DFT results

triclinic La4NiCo3O12 [P-1] | r2SCAN+U | constant-volume specific heat capacity at 298 K: 0.409 kJ/(kg K)
monoclinic Ba2CaB2S6 [C2/m] | r²SCAN | constant-volume specific heat capacity at 298 K: 0.435 kJ/(kg K)
VMoO5 [P4/n] | r2SCAN+U+rVV10 | constant-volume specific heat capacity at 298 K: 0.553 kJ/(kg K)
tetragonal ZnGa2SiAs4 [I-42m] | r²SCAN | constant-volume specific heat capacity at 298 K: 0.342 kJ/(kg K)
triclinic CrTa2F12 [P-1] | r2SCAN+U+rVV10 | constant-volume specific heat capacity at 298 K: 0.475 kJ/(kg K)
hexagonal NaBe4SbO7 [P63mc] | r²SCAN | constant-volume specific heat capacity at 298 K: 0.672 kJ/(kg K)
monoclinic lithium tetrachloroaluminate [P21/c] | r²SCAN | constant-volume specific heat capacity at 298 K: 0.761 kJ/(kg K)
clinoenstatite (magnesium metasilicate) | r²SCAN | constant-volume specific heat capacity at 298 K: 0.797 kJ/(kg K)
SrV6O11 [Cc] | r2SCAN+U | constant-volume specific heat capacity at 298 K: 0.600 kJ/(kg K)
orthorhombic TlFeBr3 [Pnma] | r2SCAN+U+rVV10 | constant-volume specific heat capacity at 298 K: 0.244 kJ/(kg K)
orthorhombic neodymium metaphosphate [C2221] | r²SCAN | constant-volume specific heat capacity at 298 K: 0.538 kJ/(kg K)
KLaO2 [R-3m] | r²SCAN | constant-volume specific heat capacity at 298 K: 0.427 kJ/(kg K)
orthorhombic CaAlO(BO3) [Ccc2] | r²SCAN | constant-volume specific heat capacity at 298 K: 0.782 kJ/(kg K)
Sn(NH2)2F2 [C2/m] | r2SCAN+rVV10 | constant-volume specific heat capacity at 298 K: 0.623 kJ/(kg K)
ZnCo(PO4)(OH) [P-1] | r2SCAN+U | constant-volume specific heat capacity at 298 K: 0.614 kJ/(kg K)
tetragonal ordered Mg0.5Zn0.5S [I-42d] | r²SCAN | constant-volume specific heat capacity at 298 K: 0.576 kJ/(kg K)
trigonal ordered Mg0.5Zn0.5O [P3m1] | r²SCAN | constant-volume specific heat capacity at 298 K: 0.624 kJ/(kg K)
β-lithium iron phosphate | r2SCAN+U | constant-volume specific heat capacity at 298 K: 0.749 kJ/(kg K)
Na2PtO3 [Fddd] | r²SCAN | constant-volume specific heat capacity at 298 K: 0.406 kJ/(kg K)
tetragonal Ca5Bi3F [I4/mcm] | r2SCAN+rVV10 | constant-volume specific heat capacity at 298 K: 0.253 kJ/(kg K)
tetragonal copper indium diselenide [I-42m] | r2SCAN+rVV10 | constant-volume specific heat capacity at 298 K: 0.283 kJ/(kg K)
monoclinic GeAsP [P21] | r2SCAN+rVV10 | constant-volume specific heat capacity at 298 K: 0.377 kJ/(kg K)
rhombohedral SrSnF6 [R-3] | r²SCAN | constant-volume specific heat capacity at 298 K: 0.532 kJ/(kg K)
triclinic La4Cu6MnS10 [P-1] | r²SCAN | constant-volume specific heat capacity at 298 K: 0.373 kJ/(kg K)